First-principles data

| Crystal | Space group | Case | Method | Remark | Result |
|---|---|---|---|---|---|
| FeIr4 | #12 | - | PBEsol+SOC | - | density of states N(E) averaged over approximately EF ± 0.4 eV 0.979 states/eV per atom; max. atomic spin moment ms 2.317 Bohr magnetons; maximum on-site orbital magnetic moment (absolute value) 0.095 Bohr magnetons |
| Li3MgW2Pd18 | #107 | - | r2SCAN+rVV10 | - | density of states N(E) averaged over approximately EF ± 0.4 eV 0.747 states/eV per atom |
| Ba4NiAgO8 | #65 | uniaxially strained by +1% along [100] | GGA-PBEsol | - | density of states N(E) averaged over approximately EF ± 0.4 eV 0.755 states/eV per atom; spin polarization near EF -19.58 %; max. atomic spin moment ms 0.289 Bohr magnetons; energy relative to the unstrained structure 0.534 meV per atom; uniaxial stress (+ tensile, − compressive) 1.332 GPa |
| TiWS3Se | #156 | - | GGA-PBEsol | - | density of states N(E) averaged over approximately EF ± 0.4 eV 0.283 states/eV per atom |
| Co6Fe3Al2In | #71 | uniaxially strained by -1.5% along [100] | HSE | - | density of states N(E) averaged over approximately EF ± 0.4 eV 0.313 states/eV per atom; spin polarization near EF -22.28 %; max. atomic spin moment ms 3.208 Bohr magnetons |
| PbSi7C3Ge5 | #160 | at 8 gigapascals | OFR2 | - | density of states N(E) averaged over approximately EF ± 0.4 eV 0.116 states/eV per atom |
| Mg2Ge | Pnma | +1.6% biaxial strain in the (001) plane | GGA-PBEsol | - | density of states N(E) averaged over approximately EF ± 0.4 eV 0.217 states/eV per atom; energy relative to the unstrained structure 3.385 meV per atom; ⟨σ∥⟩ (tension positive) 1.684 GPa |
| TaCoSe5 | #63 | - | DFT-LDA | - | density of states N(E) averaged over approximately EF ± 0.4 eV 0.699 states/eV per atom |
| SnW2S8 | #164 | - | rev-vdW-DF2 | - | density of states N(E) averaged over approximately EF ± 0.4 eV 0.555 states/eV per atom |
| HfTiNi2Cu2In2 | #115 | P-4m2 chemical order, 67% hetero-pairs | r²SCAN | - | density of states N(E) averaged over approximately EF ± 0.4 eV 0.741 states/eV per atom; relative energy vs. the P-4m2 ordering with 100% heteroatomic pairs 172.8 meV per atom |
| TiNbAu8Ag2 | P4/mmm | - | r²SCAN | - | density of states N(E) averaged over approximately EF ± 0.4 eV 0.444 states/eV per atom; spin polarization near EF 7.30 %; max. atomic spin moment ms 0.818 Bohr magnetons |
| MoPb3S6Se2 | #12 | - | SCAN+rVV10 | - | density of states N(E) averaged over approximately EF ± 0.4 eV 0.652 states/eV per atom |
| AgPSe | #62 | (001) plane strained biaxially by -1.6% | DFT-LDA | - | density of states N(E) averaged over approximately EF ± 0.4 eV 0.134 states/eV per atom |
| Yb4SiSe3 | #69 | - | SG4 | - | density of states N(E) averaged over approximately EF ± 0.4 eV 0.656 states/eV per atom |
| Ag12AuSb3 | Fmm2 | - | AM05 | doubtful: the average over energy may be far from the value at the Fermi level itself, and can even change the other way | density of states N(E) averaged over approximately EF ± 0.4 eV 0.251 states/eV per atom |
| ScGe3BiTe6 | #160 | at 6 gigapascals | v2-sregTM | doubtful: the average over energy may be far from the value at the Fermi level itself, and can even change the other way | density of states N(E) averaged over approximately EF ± 0.4 eV 0.272 states/eV per atom |
| CdCu2O3 | #59 | in the unit cell of SrCu2O3 | DFT-LDA | - | density of states N(E) averaged over approximately EF ± 0.4 eV 0.352 states/eV per atom |
| LiGa3 | #221 | - | GGA-PBEsol | - | density of states N(E) averaged over approximately EF ± 0.4 eV 0.305 states/eV per atom; maximum zone-centre vibrational frequency of the computational cell 317.4 1/cm |
| MnFe2Sn | #123 | - | OFR2 | - | density of states N(E) averaged over approximately EF ± 0.4 eV 0.904 states/eV per atom; spin polarization near EF 0.16 %; max. atomic spin moment ms 3.001 Bohr magnetons |
| CrAu3 | Pm-3m | spins parallel | HSE | - | density of states N(E) averaged over approximately EF ± 0.4 eV 0.224 states/eV per atom; spin polarization near EF -16.23 %; max. atomic spin moment ms 4.002 Bohr magnetons |
| Fe2As2O7 | #14 | in the unit cell of Fe2P2O7 | r²SCAN | - | density of states N(E) averaged over approximately EF ± 0.4 eV 0.214 states/eV per atom; spin polarization near EF -94.59 %; max. atomic spin moment ms 3.634 Bohr magnetons |
| Eu2YAl6Ge6 | P-31m | - | r²SCAN | - | density of states N(E) averaged over approximately EF ± 0.4 eV 0.709 states/eV per atom; spin polarization near EF 76.75 %; max. atomic spin moment ms 6.476 Bohr magnetons |
| NaPb3Ta2O9 | #164 | - | DFT-LDA | - | density of states N(E) averaged over approximately EF ± 0.4 eV 0.626 states/eV per atom |
| TiSnPt10P2 | #139 | - | LAK | - | density of states N(E) averaged over approximately EF ± 0.4 eV 0.471 states/eV per atom |